Computed values

We ran HSE06 ΔSCF on r²SCAN+rVV10 geometries on a C atom (in C9H24HfN3O3; bonded to 3 H and N; one of 3 alike) of the adsorbed product of the step O-Hf(NEtMe)3* + O3 → O-Hf(NEtMe)2(NMeCHMe-OOOH)* (earlier: Hf(NEtMe)4 binds at O-H and loses NEtMe as HNEtMe) on (101)-oriented α-cristobalite SiO2 with a single-silanol surface concentration of 4.9 × 10¹⁴ cm⁻² (areal coverage of 0.61 per square nanometer) (remark: its lab check passed, but had no case like this; the product may have lower forms) and found that its core-level C 1s binding energy (from the vacuum level of the adsorbate-free surface, calibrated to one measured line) is 290.81 eV.